TASK run on Fe_In near the a-Al2O3/bixbyite In2O3(001) interface, 3.7 Å away from interface 1, within the bixbyite In2O3 (remark: one site in one model; shallow levels aren't counted) finished: lowest-energy charge state when the Fermi level lies at the valence band edge of bixbyite In2O3 = 1 e, stable charge state with the Fermi level at the conduction band minimum of bixbyite In2O3 = 0.00 e